DFT results

[HSE06] 2H-MoSe2 (P63/mmc), Zr on Mo's site: dNN(Zr–Se) at q = 0 = 2.60 Å, off-center distance of the Zr dopant, charge state 0 = 0.02 Å, dNN(Zr–Se) at q = -1 = 2.60 Å, off-center distance of the Zr dopant, charge state -1 = 0.04 Å